{"compound": "Mg7Se6Te", "space_group": "R3m", "method": "DFT-r2SCAN", "crystal density [g/cm³]": 3.368, "mean nearest-neighbor separation [Å]": 2.583, "a-axis lattice constant [Å]": 4.250, "c lattice constant [Å]": 72.98, "average distance from the Mg site to its 4 nearest neighbors [Å]": 2.605}
{"compound": "AsTe", "space_group": "Cmcm", "method": "r2SCAN+rVV10", "crystal density [g/cm³]": 6.340, "mean nearest-neighbor separation [Å]": 2.712, "a-axis lattice constant [Å]": 3.004, "cell length b [Å]": 11.88, "c lattice constant [Å]": 5.949, "average distance from the As site to its 3 nearest neighbors [Å]": 2.887}
{"compound": "Sc2HfLa6", "space_group": "C2/m", "system": "C2/m chemical order, 33% hetero-pairs", "method": "DFT-PBEsol", "crystal density [g/cm³]": 6.860, "mean nearest-neighbor separation [Å]": 3.377, "a-axis lattice constant [Å]": 11.57, "cell length b [Å]": 10.33, "c lattice constant [Å]": 9.880, "interaxial angle β in the conventional cell [deg]": 115.3}
{"compound": "MoRu2VN4", "space_group": "P3m1", "method": "DFT-r2SCAN", "crystal density [g/cm³]": 8.602, "mean nearest-neighbor separation [Å]": 2.040, "a-axis lattice constant [Å]": 2.806, "c lattice constant [Å]": 11.47, "average distance from the V site to its 6 nearest neighbors [Å]": 2.043}